| Formula | System | Method | Remark | Result |
|---|---|---|---|---|
| polycrystalline C54 TiSi2 interconnect line with a 2 nm nonconducting liner | AR = 2 (depth/width), T = 295 K, fully diffuse walls (p = 0), grain size equal to line width | PBEsol + a Boltzmann-Landauer line model | not checked against measurements; some of the line model's inputs missed their lab checks | unit-length resistance of the line at a trench width of 10 nm 5410 Ω/μm; unit-length resistance of the line at a trench width of 15 nm 1200 Ω/μm; unit-length resistance of the line at a trench width of 20 nm 474 Ω/μm; unit-length resistance of the line at a trench width of 50 nm 37.5 Ω/μm |
| polycrystalline MnP-prototype NiSi wire with a 0.5-nm nonconductive liner | AR = 2 (depth/width), T = 295 K, fully diffuse walls (p = 0), grain size equal to line width | LAK + a Boltzmann-Landauer line model | not checked against measurements; some of the line model's inputs missed their lab checks; the grain boundaries' resistance may not be converged; the grain boundaries' resistance may depend on the cell | unit-length resistance of the line at a trench width of 8 nm 5060 Ω/μm; unit-length resistance of the line at a trench width of 10 nm 2560 Ω/μm; unit-length resistance of the line at a trench width of 15 nm 787 Ω/μm; unit-length resistance of the line at a trench width of 20 nm 354 Ω/μm; unit-length resistance of the line at a trench width of 50 nm 33.9 Ω/μm |